With HSE06 hybrid DFT, we obtain for tetragonal BaMgPH [No. 129] a calculated density of 3.657 g/cc, a mean nearest-neighbour distance of 2.623 Å, a cell parameter a of 4.311 Å, a lattice parameter c of 9.460 Å and an avg. NN distance at the P site (4 neighbors) of 2.599 Å.
With r2SCAN meta-GGA, we obtain for HfIrNiSi2 [Cccm] a calculated density of 11.23 g/cc, a mean nearest-neighbour distance of 2.401 Å, a cell parameter a of 5.334 Å, a lattice constant b of 9.766 Å, a lattice parameter c of 5.511 Å and an avg. NN distance at the Ir site (4 neighbors) of 2.366 Å.
With DFT (PBEsol), we obtain for orthorhombic BaEr2MnO5 [No. 71] a calculated density of 8.300 g/cc, a mean nearest-neighbour distance of 2.184 Å, a cell parameter a of 3.717 Å, a lattice constant b of 5.752 Å, a lattice parameter c of 11.36 Å and an avg. NN distance at the Mn site (2 neighbors) of 1.859 Å.
Calculations on orthorhombic LaSc3Se6 [No. 44] with r2SCAN meta-GGA yield a calculated density of 4.805 g/cc, a mean nearest-neighbour distance of 2.681 Å, a cell parameter a of 7.364 Å, a lattice constant b of 10.16 Å, a lattice parameter c of 6.903 Å and an avg. NN distance at the Se site (3 neighbors) of 2.701 Å.
Calculations on In5N2As3 [R3m] with r2SCAN meta-GGA yield a calculated density of 5.998 g/cc, a mean nearest-neighbour distance of 2.378 Å, a cell parameter a of 3.992 Å, a lattice parameter c of 49.75 Å and a mean distance between the In site and its first-shell neighbors of 2.472 Å.
Calculations on monoclinic Sc2Fe2CSn2 [No. 12] (antiferromagnetic order between adjacent (010) planes) with r2SCAN meta-GGA yield a calculated density of 6.163 g/cc and a mean nearest-neighbour distance of 2.217 Å.
Calculations on monoclinic In2MnHf2S6 [No. 12] with DFT (PBEsol) yield a calculated density of 5.572 g/cc, a mean nearest-neighbour distance of 2.617 Å, a cell parameter a of 6.234 Å, a lattice constant b of 10.83 Å, a lattice parameter c of 7.644 Å and a ∠(a, c) of the conventional cell of 105.6 degrees.
In experiments on CuGaSe2 (chalcopyrite, I-42d), the density is 5.56 g/cm³. With HSE06 hybrid DFT, we obtain for tetragonal CuGaSe2 [No. 84] a calculated density of 4.046 g/cc, a mean nearest-neighbour distance of 2.322 Å, a cell parameter a of 6.144 Å, a lattice parameter c of 6.332 Å and an avg. NN distance at the Cu site (2 neighbors) of 2.283 Å.
Calculations on trigonal TiW3S7Se [No. 156] with r2SCAN+D3(BJ) yield a calculated density of 6.763 g/cc, a mean nearest-neighbour distance of 2.419 Å, a cell parameter a of 3.219 Å, a lattice parameter c of 24.70 Å and an avg. NN distance at the Ti site (6 neighbors) of 2.402 Å.
Calculations on trigonal BaCa2CdSi2O8 [No. 164] with r2SCAN meta-GGA yield a calculated density of 4.481 g/cc, a mean nearest-neighbour distance of 1.829 Å, a cell parameter a of 5.650 Å, a lattice parameter c of 6.891 Å and an avg. NN distance at the Cd site (6 neighbors) of 2.217 Å.
With r2SCAN meta-GGA, we obtain for rhombohedral NbNi4 [No. 166] a calculated density of 8.928 g/cc, a mean nearest-neighbour distance of 2.485 Å, a cell parameter a of 2.602 Å, a lattice parameter c of 31.19 Å and an avg. NN distance at the Ni site (12 neighbors) of 2.564 Å.
Experiment gives Ti (Im-3m) a density of 4.32 g/cm³ (β, bcc, high-temperature phase, actual measurement temperature unclear) and a = 3.307 Å (β, bcc, above 882 C). With r2SCAN meta-GGA, we obtain for Ti [Im-3m] a calculated density of 4.618 g/cc, a mean nearest-neighbour distance of 2.817 Å, a cell parameter a of 3.253 Å and an avg. NN distance at the Ti site (8 neighbors) of 2.817 Å.
Experiment gives YSi2 (orthorhombic, Imma) a density of 4.501 g/cm³ (X-ray). Calculations on monoclinic YSi2 [No. 12] with r2SCAN meta-GGA yield a calculated density of 4.055 g/cc, a mean nearest-neighbour distance of 2.554 Å, a cell parameter a of 10.41 Å, a lattice constant b of 3.865 Å, a lattice parameter c of 6.065 Å and a ∠(a, c) of the conventional cell of 103.2 degrees.
Calculations on NaAu3ZrTe4 [Imm2] with DFT (PBEsol) yield a calculated density of 7.508 g/cc, a mean nearest-neighbour distance of 2.757 Å, a cell parameter a of 8.900 Å, a lattice constant b of 8.934 Å and a lattice parameter c of 13.52 Å.
With r2SCAN meta-GGA, we obtain for monoclinic Sc4CuO7 [No. 12] a calculated density of 4.478 g/cc, a mean nearest-neighbour distance of 2.016 Å, a cell parameter a of 11.48 Å, a lattice constant b of 3.685 Å, a lattice parameter c of 8.275 Å and a ∠(a, c) of the conventional cell of 131.2 degrees.
Calculations on rhombohedral VHfTaS6 [No. 146] with rev-vdW-DF2 yield a calculated density of 5.671 g/cc, a mean nearest-neighbour distance of 2.437 Å, a cell parameter a of 5.943 Å, a lattice parameter c of 17.31 Å and an avg. NN distance at the S site (3 neighbors) of 2.466 Å.